When the band of the O-H stretch of weakly hydrogen-bonded OH bonded to Si (the lower in wavenumber of 2 such; one mode per cell) at the reacting site before the step Hf-O-H* + TiCl4 → Hf-O-TiCl3* + HCl (earlier: HfCl4 binds at O-H and loses Cl as HCl, then H2O replaces the grafted group's Cl with OH, releasing HCl (three times)) on α-cristobalite SiO₂(101) slab bearing 4.9 single silanols (≡Si-OH) per square nanometer of surface (slab model with a cell area of 1.6 nm²) is calculated with r²SCAN+rVV10, the bond length averaged over the stretching bonds is 0.969 Å, the longitudinal interatomic force constant (Cartesian IFC) of the bond is 46.8 eV/Å² and the H···O H-bond distance is 2.29 Å.
We ran rev-vdW-DF2 on the band of the Hf-O stretch of OH bonded to two Hf (one mode per cell) at the reacting site after the step O-H* + MoOCl4 → O-MoOCl3* + HCl on hydroxyl-terminated monoclinic HfO₂(1̄11) with 2.3 terminal and 2.3 bridged OH per nm² (slab model with a cell area of 1.3 nm²) (remark: other bonds also changed, which the equation doesn't show; the product may have lower forms) and found that its bond length averaged over the stretching bonds is 2.077 Å.
When the band of the O-H stretch of weakly hydrogen-bonded OH bonded to Ga (one mode per cell) at the reacting site after the step O-HfCl3* + H2O → O-HfCl2(OH)* + HCl (earlier: HfCl4 binds at O-H and loses Cl as HCl) on amorphous InGaZnO₄ surface with 6.9 OH groups per nm² (slab model with a cell area of 1.2 nm²) is calculated with DFT-PBEsol (remark: one small patch, and a learned potential made the glass; other bonds also changed, which the equation doesn't show; the product may have lower forms), the bond length averaged over the stretching bonds is 0.982 Å.
When the band of the Mo-O stretch of O bonded to two Al and Mo (mixed with the skeletal bend at Al bonded to six O; one mode per cell) at the reacting site after the step MoF6 → MoF5* + F* on bare α-Al2O3(0001) (1.4 nm² cell) is calculated with DFT-PBEsol (remark: the product may have lower forms), the bond length averaged over the stretching bonds is 1.816 Å.
We ran rev-vdW-DF2 on the band of the antisymmetric Si-C stretch of CH3 bonded to Mo and Si (one mode per cell) at the reacting site before the step Cl* + SiMe3* → SiMe3Cl (earlier: SiMe3Cl dissociates at its bond to Cl) on Mo(110) (clean) (slab model with a cell area of 1.1 nm²) and found that its bond length averaged over the stretching bonds is 1.927 Å.
When the band of the symmetric C-H stretch of CH2 bonded to C and Ru (one mode per cell) at the reacting site after the step Pt(MeCp)Me3 → C9H15Pt* + H* (Pt(MeCp)Me3 dissociates at a C-H bond of the ring's methyl) on Ru(0001) (clean) (slab model with a cell area of 1.0 nm²) is calculated with DFT-PBEsol (remark: the product may have lower forms), the bond length averaged over the stretching bonds is 1.100 Å.
We ran rev-vdW-DF2 on the band of the Si-N stretch of NH2 bonded to Si (mixed with the motion of the slab's own bonds; 5 modes per cell) at the reacting site before the step N-H* + Hf(NEtMe)4 → N-Hf(NEtMe)3* + HNEtMe on (0001) face of beta-Si₃N₄ carrying 6.0 NH₂ sites and 6.0 NH sites per nm² (slab model with a cell area of 1.5 nm²) and found that its bond length averaged over the stretching bonds is 1.741 Å.
When the band of the Ir-O stretch of O bonded to Ir and Mo (one mode per cell) at the reacting site after the step MoOCl4 → MoOCl3* + Cl* on Ir(111) (clean) (slab model with a cell area of 1.0 nm²) is calculated with r²SCAN+rVV10 (remark: the product may have lower forms), the bond length averaged over the stretching bonds is 2.068 Å and the longitudinal interatomic force constant (Cartesian IFC) of the bond is 6.7 eV/Å².
When the band of the symmetric C-H stretch of CH3 bonded to N (6 modes per cell) at the reacting site after the step S-H* + Hf(NMe2)4 → S-Hf(NMe2)3* + HNMe2 on Ge(100)-(2×1), with one SH and one H on each dimer, and every SH on the same side of the row (1.3 nm² cell) is calculated with DFT-PBEsol (remark: the product may have lower forms), the bond length averaged over the stretching bonds is 1.111 Å.
We ran DFT-PBEsol on the band of the C-C stretch of CH3 bonded to C (mixed with the rock of CH3 bonded to C; the higher in wavenumber of 2 such; 2 modes per cell) at the reacting site after the step N-H* + Hf(NEtMe)4 → N-Hf(NEtMe)3* + HNEtMe on AlN(10-10), with one NH2 on each top Al and one H on each top N (0.9 nm² cell) (remark: the product may have lower forms) and found that its bond length averaged over the stretching bonds is 1.527 Å.